DFT results

At the r2SCAN meta-GGA level, the tetragonal ordered Ga$_{0.5}$Al$_{0.5}$Bi(110) surface (I-42d) (6.7 Å slab) shows an E$_{vac}$ − E$_{CBM}$ of 4.36 eV.
According to DFT-LDA, a neutral O vacancy defect (VO) (next to 3 Sc and 3 Zn) in trigonal Sc$_{2}$Zn$_{2}$O$_{5}$ (P-3m1) (pure-element reservoirs, 36-atom supercell) (remark: doubtful: it includes the strain energy of another functional's geometry) has a ΔE$_{f}$ of 5.33 eV.